Simulation summary

r2SCAN+rVV10 predicts that Cr at the Cd position in wurtzite cadmium monosulfide (P6_3mc, #186) has a Bader charge of the Cr atom in charge state +2 of 1.46 e, a Bader charge of the Cr atom in charge state +1 of 1.41 e and a Bader charge of the Cr atom in charge state 0 of 1.23 e.
DFT-r2SCAN predicts that Cr on Zr's site in HfZrO4 (P21) (an ordered alloy) (remark: this charge state isn't settled) has a Bader charge of the Cr atom in charge state +2 of 2.28 e, a Bader charge of the Cr atom in charge state +1 of 2.18 e, a Bader charge of the Cr atom in charge state 0 of 2.07 e, a Bader charge of the Cr atom in charge state -1 of 1.88 e, a Bader charge of the Cr atom in charge state -2 of 1.51 e and a Bader charge of the Cr atom in charge state -4 of 0.99 e.
r2SCAN+rVV10 gives a top Cr atom (originally bonded to 5 O) on bare Cr2O3(01-12) (1.32 nm² cell) a q_Bader(Cr) of 1.80 e and a minimum Cr-surface bond length of 1.88 angstrom.
DFT-r2SCAN predicts that interstitial Cr in rutile GeO2 (P42/mnm) has a Bader charge of the Cr atom in charge state +3 of 1.79 e and a Bader charge of the Cr atom in charge state +2 of 1.60 e.